Calculated properties

DFT (PBEsol) run on a-HfO2 sandwiched between two TiN(001) electrodes, interface #1 (remark: one small model of the interface; the same calculation in HSE06 failed its lab check on electron barriers) finished: hole barrier height from the Fermi level to the oxide VBM = 2.97 eV
DFT (PBEsol) run on stack of orthorhombic Hf0.5Zr0.5O2 between TiN(111) electrodes with 5.6 more O per nm², interface #1 (remark: one small model of the interface; the same calculation in HSE06 failed its lab check on electron barriers) finished: hole barrier height from the Fermi level to the oxide VBM = 3.78 eV
DFT (r2SCAN) run on TaN(001)/a-HfO2/TaN(001) stack with 4.8 additional O atoms per nm², interface #2 (remark: one small model of the interface; the same calculation in HSE06 failed its lab check on electron barriers) finished: hole barrier height from the Fermi level to the oxide VBM = 3.31 eV
hybrid DFT (HSE06) run on a stack of amorphous Al2O3 between Mo(110) electrodes, interface 2 (remark: one small model of the interface; this method failed its lab check on electron barriers) finished: hole barrier height from the Fermi level to the oxide VBM = 3.71 eV
hybrid DFT (HSE06) run on Pt(111)/amorphous Al2O3/Pt(111) MIM structure, interface #1 (remark: one small model of the interface; run without spin; this method failed its lab check on electron barriers) finished: hole barrier height from the Fermi level to the oxide VBM = 2.36 eV
LAK run on stack of monoclinic HfO2(010) between Mo(110) electrodes, interface #2 (remark: one small model of the interface; the same calculation in HSE06 failed its lab check on electron barriers) finished: hole barrier height from the Fermi level to the oxide VBM = 3.53 eV
hybrid DFT (HSE06) run on a stack of monoclinic ZrO2(010) between TiN(001) electrodes with 5.5 more O per nm², interface 2 (remark: one small model of the interface; this method failed its lab check on electron barriers) finished: hole barrier height from the Fermi level to the oxide VBM = 3.40 eV
LAK run on a stack of amorphous Al2O3 between TiN(001) electrodes with 5.2 more O per nm², interface 1 (remark: one small model of the interface; the same calculation in HSE06 failed its lab check on electron barriers) finished: hole barrier height from the Fermi level to the oxide VBM = 1.30 eV
DFT (PBEsol) run on a stack of monoclinic HfO2(001) between TaC(001) electrodes, interface 2 (remark: one small model of the interface; the same calculation in HSE06 failed its lab check on electron barriers) finished: hole barrier height from the Fermi level to the oxide VBM = 3.45 eV
LAK run on W(110)/amorphous HfO2/W(110) MIM structure, interface #1 (remark: one small model of the interface; the same calculation in HSE06 failed its lab check on electron barriers) finished: hole barrier height from the Fermi level to the oxide VBM = 3.30 eV
DFT (r2SCAN) run on stack of monoclinic HfO2(001) between Ti3AlC(001) electrodes, interface #2 (remark: one small model of the interface; the same calculation in HSE06 failed its lab check on electron barriers) finished: hole barrier height from the Fermi level to the oxide VBM = 4.01 eV
hybrid DFT (HSE06) run on a stack of amorphous Al2O3 between TaN(001) electrodes with 4.8 more O per nm², interface 1 (remark: one small model of the interface; this method failed its lab check on electron barriers) finished: hole barrier height from the Fermi level to the oxide VBM = 3.91 eV
hybrid DFT (HSE06) run on W(110)/amorphous Al2O3/W(110) MIM structure, interface #1 (remark: one small model of the interface; this method failed its lab check on electron barriers) finished: hole barrier height from the Fermi level to the oxide VBM = 3.97 eV
hybrid DFT (HSE06) run on TiN(001)/a-Ta2O5/TiN(001) stack with 5.2 additional O atoms per nm², interface #1 (remark: one small model of the interface; this method failed its lab check on electron barriers) finished: hole barrier height from the Fermi level to the oxide VBM = 3.43 eV